Simulation summary

We ran DFT-PBEsol on CaGe2 [P-3m1] and found that its E_form is -0.51 eV per atom.
We ran DFT-PBEsol on Be2C [Fm-3m] (biaxial ε_∥ = +3%, (001) plane) and found that its wavenumber of the lowest-lying optical phonon at the Brillouin zone centre (negative if imaginary) is 576.6 cm^-1, its average lattice thermal conductivity at 300 K is 76.40 W m⁻¹ K⁻¹, its κ_L perpendicular to c at 300 K is 78.62 W m⁻¹ K⁻¹, its κ_L along the c axis at 300 K is 71.95 W m⁻¹ K⁻¹ and its Tr(κ_L)/3 at 300 K with zero isotopic mass variance is 77.03 W m⁻¹ K⁻¹. In the lab, unstrained Be2C (CaF2 type, Fm-3m) shows a thermal conductivity of 21 W/(m K). In the lab, unstrained Be2C (cubic, Fm-3m) shows a thermal conductivity of 20.9 W/(m K).
We ran DFT (r2SCAN) on SiSn [P-6m2] (biaxial ε_∥ = +1.5%, (0001) plane) and found that its lattice constant a is 4.296 Å, its lattice constant c is 6.964 Å, its crystallographic density D_x is 4.381 g/cm3, its average distance from each atom to its closest neighbor is 2.502 Å, its shortest bond length from Sn to its first coordination sphere is 2.629 Å and its maximum distance from Sn to its first-shell neighbors is 2.846 Å.
We ran DFT-PBE on Pb [Fm-3m] and found that its VRH shear modulus G is 10.29 GPa, its isotropic Young's modulus in the Voigt–Reuss–Hill (VRH) scheme is 28.42 GPa, its C11 is 46.83 GPa, its C12 is 35.98 GPa, its C44 is 15.78 GPa and its Poisson's ratio from the Hill-averaged bulk and shear moduli is 0.380. In experiments on Pb (Fm-3m), the shear modulus is 5.4 GPa, the Young's modulus is 16 GPa (thin rod), the C11 is 49.5 GPa (single crystal, 298 K, adiabatic), the C12 is 39 GPa (fcc), the C44 is 14.9 GPa (single crystal) and the Poisson's ratio is 0.44 (cast).
We ran WC on AuCu3-type LuPd3 and found that its D(E) averaged from about 0.2 eV below to about 0.2 eV above E_F is 0.637 states/eV per atom and its mean carrier speed at the Fermi energy is 3.900 10⁵ m/s.
We ran PET-OMAD-S (machine-learned potential) on In2AlP2As [I-4m2] and found that its cell volume per atom is 24.5 A^3/atom.
When Sn2SrSi2 [P-3m1] is calculated with DFT-PBEsol (remark: doubtful), the average distance an electron travels between collisions at 300 K is 11.10 nm.
We ran DFT-PBE on TiMoSiC [P63mc] (remark: doubtful: it includes the strain energy of another functional's geometry) and found that its E_form is -0.56 eV per atom.